First-principles data

Q: What does r2SCAN meta-GGA give for a Ga atom (bonded to 4 O; 2.99 Å from the defect) at interstitial H (charge +1; as a hydroxyl; nearest metals Zn at 2.5 Å, Zn at 2.5 Å, In at 2.7 Å, Ga at 3.0 Å and Ga at 3.0 Å) in melt-quenched amorphous InGaZnO4 (quench rate 270 K/ps) (remark: such values missed their lab check; a learned potential made the glass)?
A: The ⁷¹Ga NMR quadrupolar coupling parameter C_Q is -6.5 MHz and the quadrupolar asymmetry is 0.86.